Computed values

## wurtzite SiC, B4-type starting model
r2SCAN results
total energy with respect to the Cm structure: -298.6 meV atom⁻¹